First-principles data

| formula | space group | system | theory | me* [m_0] |
|---|---|---|---|---|
| gamma-TeO2 | P212121 | +6.75% shear strain between [010] and [100] | TM | 0.72 |
| Na₂TlNbO₄ (sodium thallium niobium oxide) | I-42m, tetragonal | (110) biaxial strain, ε = +2% | mTASK | 0.77 |